formula & system & theory & remark & Rice-Wang strengthening energy per solute atom (positive = strengthening, negative = embrittling), solute remaining on the CoSi$_{2}$ surface [eV] \\
\hline
As substituting for Si at the coincidence interface of Si-terminated CoSi2(111) with β-Si3N4(0001) & one solute atom per 0.49 nm², matched at 4:1 surface cells, rotated by 0°, Si3N4 strained by -1.2% and -1.2% & RPBE & the same calculation in r2SCAN missed its lab check; an idealized interface, with no sites tried inside the Si3N4; the fracture surfaces are metastable & -1.31 \\